{"compound": "ScMn2Al5", "space_group": "I4/mmm", "method": "DFT-r2SCAN", "unit-cell parameter a [angstrom]": 3.983, "unit-cell parameter c [angstrom]": 15.62}
{"compound": "TaNb3S8", "space_group": "Immm", "method": "DFT-PBEsol", "volume per atom [Å³/atom]": 19.8}
{"compound": "SrAl4O7", "space_group": "C2/c", "method": "DFT-PBEsol", "ΔEf [eV atom⁻¹]": -3.08}
{"compound": "Ca3Pd7Ag2", "space_group": "C2/m", "system": "neutral V_Pd center (6-fold site), 36-atom cell", "method": "DFT-r2SCAN", "average outward movement of the atoms coordinating the defect site [angstrom]": -0.058, "largest displacement magnitude among host-lattice atoms [angstrom]": 0.064}